Simulation summary

loss of one O atom from adsorbed MoO₃ to the Mo(321) surface, leaving MoO₂* and O* | harmonic transition-state theory on rev-vdW-DF2 (remark: this method missed its lab check on barriers) | log10 k_fwd (s⁻¹) at 200 °C: 11.2 | log10 k_fwd (s⁻¹) at 300 °C: 11.5 | log10 k_fwd (s⁻¹) at 400 °C: 11.6 | log10 of the site-normalized backward rate constant in s⁻¹ at unit coverages, 300 °C: 3.5 | log₁₀ of the surface reaction probability per collision from the gas phase at 300 °C: 0.0
NH* + O* -> OH* + N* step on the Ru(10-15) slab | harmonic transition-state theory on optB88-vdW//rev-vdW-DF2 (remark: the same calculation in rev-vdW-DF2 missed its lab check on barriers) | log10 of the forward rate coefficient in s⁻¹ per surface site at 200 °C, for unit coverages of the reactants: 5.9 | log10 of the forward rate coefficient in s⁻¹ per surface site at 300 °C, for unit coverages of the reactants: 7.1 | log10 of the forward rate coefficient in s⁻¹ per surface site at 400 °C, for unit coverages of the reactants: 8.0 | log10 of the site-normalized backward rate constant in s⁻¹ at unit coverages, 300 °C: 7.7